a learned potential, on a structure that the potential relaxed and DFT didn't gives rhombohedral MgGa2As2Te2S2 (space group R-3m) a volume by a learned potential, on a structure that it relaxed and DFT didn't of 24.64 Å³ per atom, a formation energy by a learned potential, on a structure that it relaxed and DFT didn't of -0.661 eV per atom and an energy above rivals by a learned potential, on a structure that it relaxed and DFT didn't of 45 meV per atom. a learned potential, on a structure that the potential relaxed and DFT didn't predicts that Ca2In2Te3 (space group R-3m) has a volume by a learned potential, on a structure that it relaxed and DFT didn't of 31.62 Å³ per atom, a formation energy by a learned potential, on a structure that it relaxed and DFT didn't of -1.154 eV per atom and an energy above rivals by a learned potential, on a structure that it relaxed and DFT didn't of 52 meV per atom. a learned potential, on a structure that the potential relaxed and DFT didn't predicts that monoclinic AgScSe4 (space group P2_1/c) has a volume by a learned potential, on a structure that it relaxed and DFT didn't of 22.93 Å³ per atom, a formation energy by a learned potential, on a structure that it relaxed and DFT didn't of -0.780 eV per atom and an energy above rivals by a learned potential, on a structure that it relaxed and DFT didn't of 70 meV per atom. a learned potential, on a structure that the potential relaxed and DFT didn't gives cubic ZrRuSe (space group F-43m) a volume by a learned potential, on a structure that it relaxed and DFT didn't of 18.40 Å³ per atom, a formation energy by a learned potential, on a structure that it relaxed and DFT didn't of -0.710 eV per atom and an energy above rivals by a learned potential, on a structure that it relaxed and DFT didn't of 347 meV per atom.